Calculated properties

Task: estimate the r²SCAN+rVV10 result for a complex of two neighboring C_S defects, one in each S plane, in free-standing single-layer 2H-MoS2 (remark: a lower bound, as the guest's own compounds aren't counted; not checked against measurements).
Answer: neutral formation energy, Mo-rich, with C from graphite 4.47 eV and neutral formation energy, S-rich, with C from graphite 7.24 eV

Task: estimate the RPBE-D3//r²SCAN+rVV10 result for RuCp2 adsorbed on bare amorphous Al2O3 (coverage 0.90 per nm², intact) (remark: not checked against measurements; one small patch, and a learned potential made the glass; a bond of the surface opens).
Answer: adsorption energy, negative when adsorption is favourable -1.27 eV

Q: What does r²SCAN with semicore states give for a Zn atom (bonded to 4 O at 1.94 to 2.03 Å) in amorphous oxide of In and Zn in the atomic ratio 1:1 (defect-free, quenched sample 6) (remark: such values missed their lab check; a learned potential made the glass)?
A: The ⁶⁷Zn NQCC (C_Q) is 13.4 MHz.

Q: What does r²SCAN+rVV10 give for initially bare Si(111), with adatoms and rest atoms (2×2), after adsorbing 1.3 I per nm² (1.53 nm² cell) (remark: a rebuilt layer, which a real surface needn't reach)?
A: The N_broken (back bonds, per cell) is 6.

Task: estimate the DFT-PBEsol result for the band of the antisymmetric C-H stretch of CH2 bonded to two C (one mode per cell) at the reacting site after the step O-H* + Ru(EtCp)(dmpd) → O-Ru(EtCp)* + Hdmpd (dmpd = 2,4-dimethylpentadienyl) on hydroxyl-terminated monoclinic HfO2(-111) with 2.3 terminal and 2.3 bridged OH per nm² (1.3 nm² cell) (remark: not checked against measurements; the product may have lower forms).
Answer: infrared intensity per cell for polarization perpendicular to the surface 0.2 km/mol

Task: estimate the r²SCAN ΔSCF on r²SCAN+rVV10 geometries result for a Si atom (in SiH3; bonded to 3 H, and to N of the surface) of reacted Si2H6 (split into SiH2 (on N and Si), H (on Si) and SiH3 (on N and Si)) on clean (0001) surface of β-Si3N4 (coverage 0.67 per nm²) (remark: not checked against measurements; the surface is metastable, as it has a lower form; other products may be lower).
Answer: chemical shift ΔEb of the silicon 2p3/2 binding energy relative to silicon bonded to 3 hydrogen atoms and to silicon in Si2H6 vapour 0.83 eV, Si 2p3/2 chemical shift in the initial-state approximation, referenced to silicon bonded to 3 H and one Si in the free Si2H6 molecule 2.32 eV and Si 2p3/2 final-state shift vs. Si with 3 H and one Si as nearest neighbors in Si2H6 vapor -1.49 eV

Task: estimate the DFT (r2SCAN) result for an O atom (bonded to 3 Ga; 3.10 Å from the defect) at an O vacancy holding one H (charge -1; as H on metal; the missing O was bonded to 3 Ga; nearest metals Ga at 1.6 Å, Ga at 1.8 Å, Ga at 2.5 Å, Ga at 3.4 Å and Ga at 3.6 Å) in amorphous oxide of In and Ga in the atomic ratio 1:5 (remark: not checked against measurements; a learned potential made the glass; metals trap two of the electrons, and in HSE06 such forms are almost never as stable as charge +1; without the cell's charged background, about 0.2 eV higher per unit of positive charge; with the core hole its sign may differ).
Answer: initial-state chemical shift of the O 1s binding energy from its mean in the defect-free film 0.30 eV and initial-state oxygen 1s core-electron binding energy minus that of the same atom without the defect 0.00 eV

Q: What does DFT (r2SCAN) give for an O atom (bonded to 2 In, 1 Ga and 1 Zn; to 1 In, 1 Ga and 2 Zn without the defect; 2.23 Å from the defect) at an O vacancy with one H 3.2 Å away (charge -1; as H on metal; the missing O was bonded to 1 In, 1 Ga and 2 Zn; the metals nearest to the vacant site are Ga at 1.5 Å, In at 1.9 Å, Zn at 2.2 Å, In at 3.0 Å and In at 3.6 Å) in amorphous In-Ga-Zn-O (In:Ga:Zn = 2:1:2) (remark: not checked against measurements; a learned potential made the glass; metals trap two of the electrons, and in HSE06 such forms are almost never as stable as charge +1; without the cell's charged background, about 0.2 eV higher per unit of positive charge; with the core hole its sign may differ)?
A: The initial-state chemical shift of the O 1s binding energy from its mean in the defect-free film is -0.09 eV and the initial-state oxygen 1s core-electron binding energy minus that of the same atom without the defect is -0.28 eV.

Q: What does DFT (r2SCAN) give for an added Ge atom in a-ZrO2 (charge +3, mean over cells' lowest sites) (remark: a learned potential made the glass; charge or spin leaves the guest in some cells)?
A: The net atomic charge of Ge from Bader analysis is 2.05 e and the total magnetization is 1 Bohr magnetons.

Q: What does HSE06 (partly with r²SCAN force constants) + T-matrix give for the O vacancy in monoclinic Ga2O3 (threefold (two tetrahedral Ga neighbors) O site, charge +2) (remark: not checked against measurements; the defect's scattering is probably a little low; a charged defect's resonance can depend on the cell's size; a lower structure may have been missed; this charge state may not be the stable one)?
A: The lowest phonon scattering resonance frequency (sharp or broad) from phase-shift analysis is 1.8 THz.

Task: estimate the PBE0-D3(BJ)/SMD//B3LYP-D4 result for the SiH2(NH2)-H cluster modelling H-rich nitride or polysilazane, with its Si-H bond oxidized by H2O2 in aqueous solution (3 further explicit waters, etchant at 1 mol/L, multistep oxidation) (remark: this method missed its lab check; the change with temperature is unreliable; probably overstates the barrier, as another protonated group would leave first).
Answer: base-10 logarithm of the per-bond Eyring rate in s⁻¹ at 80 °C and an etchant concentration of 1 mol L⁻¹ 1.3

Task: estimate the rev-vdW-DF2 result for NbCl5 adsorbed on Si-terminated NbSi2(10-12) precovered with 6.5 CH3 per nm² (1.53 nm² cell) (remark: this method missed its lab check on clean surfaces; the surface itself rearranges; includes a transfer of charge that depends on the cell, and is probably overstated; it may split as it lands; may include a further rebuilding of the surface; the clean surface was searched harder than the layer; it binds differently on the clean surface).
Answer: adsorption energy penalty vs. the clean surface (positive = weaker binding) 1.63 eV

Q: What does r²SCAN+rVV10 give for GaEt3 adsorbed on bare Cu2O(111) (coverage 0.81 per nm², intact) (remark: not checked against measurements; partly dissociated, with a bond stretched by over 18%; at best metastable, as a reacted form is lower in r2SCAN+rVV10)?
A: The adsorption energy, negative when adsorption is favourable is -2.05 eV.

Q: What does rev-vdW-DF2 give for the reaction Rh(cod)* + O* → Rh* + cyclo[CH(O)CH2CH2CHCHCH2CH2CH]* on Rh(100) (cod: 1,5-cyclooctadiene) (remark: this method puts whole depositions too far uphill)?
A: The reaction energy relative to isolated adsorbed species, without coadsorbate interactions is 0.72 eV.

Q: What does r²SCAN+rVV10 give for the tetragonal polymorph of HfO2 (P42/nmc) with 3.12% of its cation sites taken by Y and 3.12% by V (stress-free, one quasi-random Hf30YVO64 cell) (remark: not checked against measurements; the tetragonal cell is distorted, and is tetragonal only on average)?
A: The calculated VBM–CBM gap (counting any defect levels) is 2.70 eV.

Task: estimate the r²SCAN ΔSCF on r²SCAN+rVV10 geometries result for a surface Al atom (bonded to 6 Al, and to C of the adsorbate; 0.6 Å above the adsorbate-free surface's top heavy atom; one of 2 alike) beside the adsorbed product of the step AlMe2* → AlMe* + Me* (earlier: AlMe3 monomer dissociates at its bond to Me) on pristine aluminum (111) substrate (coverage 0.91 per nm²) (remark: its lab check passed, but had no case like this; the product may have lower forms).
Answer: Al 2p3/2 BE (vs. EF, one-point calibration to experiment) 72.61 eV, binding energy offset of the aluminum 2p3/2 photoemission peak from the substrate's own peak -0.04 eV, initial-state contribution to the Al 2p3/2 core-level shift relative to the substrate peak -0.12 eV and final-state contribution to the Al 2p3/2 core-level shift relative to the substrate peak 0.08 eV

Task: estimate the PBEsol ΔSCF on r²SCAN+rVV10 geometries result for a surface Ti atom (bonded to 5 N, and to N of the adsorbate; level with the adsorbate-free surface's top heavy atom; one of 3 alike) beside the adsorbed product of the step ZrCp(NMe2)3 → Zr(C5H5)(NMe2)2* + NMe2* on bare TiN(100) surface (coverage 0.86 per nm²) (remark: its lab check passed, but had no case like this; the program warned about the relaxation's electronic state; its calibration, in a metal, may not carry over; the product may have lower forms).
Answer: Ti 2p3/2 BE (vs. EF, one-point calibration to experiment) 454.82 eV

Q: What does hybrid DFT (HSE06) give for a vacant O site adjacent to Y on the Zr site (Va_O–Y_Zr) in monoclinic ZrO2 (space group P2_1/c, no. 14) (charge 0, spin 1/2, on the O site with 3 Zr at a mean 2.09 Å, about C1 symmetry, nucleus: Zr with 6 O at 2.04 to 2.26 Å, with the most spin) (remark: hardly checked against measurements for such a metal; much of the isotropic part may be the PAW potential's error; the isotropic part is numerically unsure by about 3 MHz; the orbital term is left out, and may be large; the isotropic part lacks core polarization)?
A: The ⁹¹Zr isotropic hyperfine coupling constant is -87.1 MHz.

Q: What does DFT (r2SCAN) give for Ag on Ru's site in amorphous Ru72B28 (mean over sites) (remark: a learned potential made the glass)?
A: The net atomic charge of Ag from Bader analysis is -0.01 e, the Bader volume of Ag is 14.0 Å3, the magnetic moment of the silver atom, m(Ag) is 0 Bohr magnetons and the NN distance around Ag is 2.30 Å.

Task: estimate the hybrid DFT (HSE06) result for Ni on Ge's site in rutile GeO2 (space group P42/mnm) (remark: less sure for a partly filled d or f shell; the host's gap may be too narrow; this method missed its lab check).
Answer: (-/0) CTL above the VBM 1.19 eV, (-/0) CTL below the CBM 2.59 eV, (2-/-) CTL above the VBM 2.19 eV and (2-/-) CTL below the CBM 1.59 eV

Task: estimate the rev-vdW-DF2 result for the reaction CH3CH2CH3* → CH3CH2CH2* + H* on Al-terminated D023-ZrAl3(110) (remark: not checked against measurements).
Answer: reaction energy relative to isolated adsorbed species, without coadsorbate interactions 0.18 eV

Q: What does DFT-PBEsol give for the band of the Zn-O stretch of OH bonded to Zn (mixed with the Zn-O stretch of O bonded to Si and Zn; one mode per cell) at the reacting site before the step Zn-O-H* + HfCl4 → Zn-O-HfCl3* + HCl (earlier: ZnMe2 binds at O-H and loses Me as CH4, then H2O replaces the grafted group's Me with OH, releasing CH4) on α-cristobalite SiO2(101) surface with 4.9 single silanol groups per nm² (1.6 nm² cell) (remark: such values missed their lab check in r2SCAN+rVV10; less sure, as it couples to atoms that were held)?
A: The vibrational frequency in the harmonic approximation is 651 cm⁻¹.

Task: estimate the PBEsol on r²SCAN geometries result for a single Sn atom inserted into the a-Si:H network at 10 at.% H (charge 0, mean over cells' lowest sites) (remark: not checked against measurements; a learned potential made the glass; the glass settled further in some cells; this method may prefer other sites).
Answer: solution energy with bulk tin as the reference state 0.24 eV and incorporation energy relative to an isolated Sn atom -3.33 eV

Task: estimate the r²SCAN on HSE06 geometries result for a vacant P site adjacent to Si on the In site (Va_P–Si_In) in zinc-blende InP (charge +1, spin 1/2, about Cs symmetry).
Answer: total spin population on the In atoms 0.17 electrons, total spin population on the P atoms 0.31 electrons and total spin population on the Si atoms 0.52 electrons

Q: What does HSE06 on r²SCAN geometries give for an O atom (neighbours Ga at 1.88 Å (which has 4 O), Zn at 1.93 Å (4 O), Zn at 2.09 Å (4 O), Zn at 2.10 Å (4 O); 1.54 Å from the defect) at an O vacancy (charge +2; the missing O was bonded to 1 Ga and 3 Zn; nearest metals Zn at 1.8 Å, Zn at 2.1 Å, Zn at 2.3 Å, Ga at 2.5 Å and Zn at 3.2 Å) in amorphous oxide of Ga and Zn in the atomic ratio 1:5 (remark: such values missed their lab check; a learned potential made the glass)?
A: The ¹⁷O quadrupole coupling constant (C_Q) is -3.20 MHz and the asymmetry parameter of the nuclear quadrupole interaction is 0.27.

Q: What does optB86b-vdW on r²SCAN geometries give for Hf migration by the vacancy mechanism in Nb (space group Im-3m) (on Nb's site, paired with a vacancy of Nb) (remark: not checked against measurements)?
A: The Em (3D) is 0.64 eV, the maximum saddle-point energy of the dopant-moving jumps, with the lowest dopant–vacancy pair as zero is 0.40 eV and the impurity–vacancy binding energy (positive if attractive) is 0.34 eV.

Q: What does r²SCAN+rVV10 give for free-standing 2H-WS2 monolayer with an adsorbed Re atom?
A: The thermodynamically stable charge state with the Fermi level at mid-gap is 0.00 e.

Task: estimate the r²SCAN + T-matrix and Boltzmann transport result for Re on the Si site (Re_Si) in zinc-blende SiC (charge +1, 2 unpaired electrons, no free-carrier scattering, 1e20 defects/cm³) (remark: this method missed its lab check on dopants that give free carriers; the defect's scattering is probably a little low; leaves out scattering by the defect's spin or reorientation).
Answer: suppression of the phonon thermal conductivity at room temperature 66 % and thermal resistivity increment ΔW (300 K) 3.9 m K/kW

Task: estimate the rev-vdW-DF2//r²SCAN+rVV10 result for the removal of one surface atom as CoCl2(g) on initially bare Co(0001), after adsorbing 6.3 Cl per nm² (0.63 nm² cell) (remark: not checked against measurements; an upper bound).
Answer: energy required for removal at the least strongly held site found, any ligands being taken from the surface 5.79 eV

Q: What does DFT-PBEsol give for boundary diffusion of interstitial F along the [1-10]-axis Σ3 (111) symmetric tilt grain boundary in CsCl-type RuAl (remark: not checked against measurements)?
A: The segregation energy relative to the same defect in bulk RuAl (negative = favourable) is -2.62 eV.

Task: estimate the DFT (r2SCAN) result for interstitial N (N_i) in zinc-blende GaAs (net spin 1 μB at charge 0 and 0 μB at charge -1) (remark: such values missed their lab check).
Answer: emission FWHM at 0 K for hole capture in charge state -1 0.14 eV

Task: estimate the rev-vdW-DF2 result for MoO2(acac)2 adsorbed on Mo(110) precovered with 14.3 Zn per nm² (1.75 nm² cell, acac: acetylacetonate) (remark: this method missed its lab check on clean surfaces).
Answer: surface binding energy of the adsorbate, Eb (negative if bound) -1.68 eV